Computed values

## tetragonal BaPdSi3 (barium palladium silicide) (space group I4mm)
HISS results
density of states within about 0.2 eV of the Fermi level: 0.318 states/eV per atom

## orthorhombic Mn5Fe intermetallic (space group Cmmm)
DFT (PBEsol) results
remark: doubtful
density of states within about 0.2 eV of the Fermi level: 1.169 states/eV per atom
spin polarisation near the Fermi level: -5.36 %
shear modulus (Hill average): 128.2 GPa
Young's modulus (Hill average): 316.9 GPa
largest spin moment on one atom: 1.503 μB
Poisson's ratio (Hill average): 0.236

## NbNi3 (space group P63/mmc)
MS-PBEl results
density of states within about 0.2 eV of the Fermi level: 0.544 states/eV per atom

## orthorhombic Sr2Au intermetallic (space group Pnnm), (001) face, 9.0 Å slab
BLYP results
density of states within about 0.2 eV of the Fermi level: 0.738 states/eV per atom

## cubic AuIn2 intermetallic (space group Fm-3m), (311) face, 11.8 Å slab
r2SCAN meta-GGA results
density of states within about 0.2 eV of the Fermi level: 0.439 states/eV per atom

## trigonal ordered Ba0.5Ca0.5CuSi(11-20) slab (space group P-3m1), 6.1 Å slab
vdW-DF3-opt1 results
density of states within about 0.2 eV of the Fermi level: 0.771 states/eV per atom

## TaNb2O6 (space group P42/mnm), (001) surface, 17.5 Å film
DFT (PBEsol) results
density of states within about 0.2 eV of the Fermi level: 0.351 states/eV per atom

## rhombohedral Fe4Co3 intermetallic (space group R-3m), (10-11) face, 10.1 Å slab
HSE06 hybrid DFT results
density of states within about 0.2 eV of the Fermi level: 0.236 states/eV per atom
spin polarisation near the Fermi level: -0.53 %
largest spin moment on one atom: 3.377 μB

## CrB-type TaB(100) slab, 4.9 Å slab
r2SCAN meta-GGA results
density of states within about 0.2 eV of the Fermi level: 0.594 states/eV per atom

## Sc5SnTe5 (space group C2/m), (100) surface, 6.1 Å film
HSE06 hybrid DFT results
density of states within about 0.2 eV of the Fermi level: 0.286 states/eV per atom

## monoclinic Fe2Pt2PdNi intermetallic (space group Cm)
HSE06 hybrid DFT results
density of states within about 0.2 eV of the Fermi level: 0.270 states/eV per atom
spin polarisation near the Fermi level: -32.09 %
largest spin moment on one atom: 3.639 μB

## orthorhombic CuZn3Ga intermetallic (space group Cmcm)
MS1 results
density of states within about 0.2 eV of the Fermi level: 0.202 states/eV per atom